Calculated properties

1. Eu(OH)₂ in P3̄m1: r2SCAN meta-GGA formation energy -1.90 eV/atom
2. SnVF₅ in Ima2: r2SCAN+U net magnetic moment 0.00 μB/atom
3. CsAgI₃ in I4/mmm: r2SCAN+rVV10 formation energy -0.85 eV/atom
4. Na₂MgF₄ in P2₁/c: r2SCAN meta-GGA calculated band gap 7.30 eV